Formula  Space group  System  Method  Result
ordered In0.5Ga1.5O3  Cm, monoclinic  -  r²SCAN  lattice thermal conductivity along the most conductive direction at 300 K (BTE, r2SCAN) 5.80 W/(m·K)
FeSi-type RuSi  P213  -  r²SCAN  lattice thermal conductivity along the most conductive direction at 300 K (BTE, r2SCAN) 15.96 W/(m·K)
tetragonal BiOBr  -  -  r²SCAN+rVV10  lattice thermal conductivity along the most conductive direction at 300 K (BTE, r2SCAN) 4.90 W/(m·K)
BiSc3S6 (bismuth scandium sulfide)  P2_1/m, monoclinic  -  r²SCAN+rVV10  lattice thermal conductivity along the most conductive direction at 300 K (BTE, r2SCAN) 2.77 W/(m·K)
NaGaP (sodium gallium phosphide)  C2/m, monoclinic  -  r²SCAN  lattice thermal conductivity along the most conductive direction at 300 K (BTE, r2SCAN) 7.24 W/(m·K); lattice thermal conductivity enhancement on isotopic purification at 300 K (r2SCAN) 0.4 %
CuBe2GaS4 (copper beryllium gallium sulfide)  I-42m, tetragonal  -  r²SCAN  lattice thermal conductivity along the most conductive direction at 300 K (BTE, r2SCAN) 21.30 W/(m·K)
Ca2NdTaO6  P21  temperature: 300  r²SCAN  lattice thermal conductivity along the most conductive direction at 300 K (BTE, r2SCAN) 2.23 W/(m·K); isotopically pure average lattice thermal conductivity at 300 K (r2SCAN, BTE) 2.16 W/(m·K); four-phonon contribution to the total scattering rate of heat-carrying phonons at 300 K (BTE, r2SCAN) 16.5 %; phonon MFP at 50% of cumulative κL at 300 K from the Boltzmann transport equation with r2SCAN 29.8 nm; lattice thermal conductivity along the a axis at 300 K from the Boltzmann transport equation with r2SCAN 2.09 W/(m·K); κ_lat,b (300 K, BTE, r2SCAN) 2.23 W/(m·K)
Ra2Y2O5  Pbam  -  r²SCAN  lattice thermal conductivity along the most conductive direction at 300 K (BTE, r2SCAN) 2.40 W/(m·K)